Simulation summary

Task: estimate the r²SCAN result for Ta4SnSe8 (P6_3/mmc).
Answer: average Sn Bader charge 1.03 e, average Ta Bader charge 1.54 e and average Se Bader charge -0.90 e

Q: What does r²SCAN give for In2Zn2Pd4Ba3 (P-3m1)?
A: The average Ba Bader charge is 1.23 e, the average Pd Bader charge is -1.04 e, the average Zn Bader charge is -0.13 e and the average In Bader charge is 0.37 e.